Computed values

formula, space group, case, theory, result
TaNbW6, Pmmm, -, HSE12s, electronic DOS in a window of about ±0.4 eV centered on the Fermi energy 0.352 states/eV per atom
PtAuAg2 (010) surface, "C2/m, No. 12", 7.1 Å thick film, HSE06, work function 4.50 eV
ordered Mg0.75Zn0.25O (100) surface, "P4/nmm, No. 129", 4.5 Å thick film, HISS, CBM depth below vacuum 2.79 eV
Sc2TiSnN, "P4/mmm, No. 123", -, LDA, electronic DOS in a window of about ±0.4 eV centered on the Fermi energy 0.817 states/eV per atom
Y2CuAl7, "P4mm, No. 99", -, PBEsol, electronic DOS in a window of about ±0.4 eV centered on the Fermi energy 0.376 states/eV per atom
AuBi, "Fddd, No. 70", -, PET-MAD-S 1.6 (machine-learned potential), formation energy per atom 0.04 eV/atom
InSb2Te4, -, "Va_In^{×} defect in a sheet, supercell size: 28 atoms", WC, electronic DOS in a window of about ±0.4 eV centered on the Fermi energy 0.292 states/eV per atom
Mo3Al2C, "P4_132, No. 213", "Mg_Mo defect, 1 out of 12", r²SCAN+rVV10, electronic DOS in a window of about ±0.4 eV centered on the Fermi energy 0.508 states/eV per atom
Ti2V2C3, C2/m, -, LDA, electronic DOS in a window of about ±0.4 eV centered on the Fermi energy 0.447 states/eV per atom
Ga4Al2In2Te3SeS4, Cm, -, rev-vdW-DF2, orientationally averaged effective hole mass (harmonic average) 0.273 m_0; mixing enthalpy with respect to P3m1 Ga2AlInSe2S2 and P3m1 Ga2AlInTe2S2 2.749 meV/atom
HfZr2MoC4, "R3m, No. 160", "Va_Hf^{×} defect, supercell size: 32 atoms", r2SCAN, mean radial shift ⟨Δr⟩ of the defect's first neighbours (negative if inward) 0.042 Å
Nb2W2Mo (010) surface, "Fmm2, No. 42", 9.0 Å thick film, HISS, electronic DOS in a window of about ±0.2 eV centered on the Fermi energy 0.532 states/eV per atom